amorphous InGaZnO4 of low density (4.75 g/cm³), O atom (bonded to 2 In and 2 Zn; 3.76 Å from the defect) at interstitial H (charge -1; as H on metal; nearest metals In at 1.9 Å, Zn at 1.9 Å, In at 2.3 Å, Ga at 3.1 Å and In at 3.3 Å) | r²SCAN (remark: not checked against measurements; a learned potential made the glass; usually not the lowest form at this charge; includes a lasting rearrangement of the glass; without the cell's charged background, about 0.2 eV higher per unit of positive charge; with the core hole its sign may differ) | initial-state O 1s binding-energy shift (relative to its element's mean in the defect-free film) 0.64 eV | initial-state O 1s binding-energy shift (relative to the same atom without the defect) 0.12 eV